Simulation summary

When Ba<sub>2</sub>OI<sub>2</sub> (space group #72) is calculated with GGA-PBE, the distance from Ba to its farthest first-shell neighbor is 2.541 Å.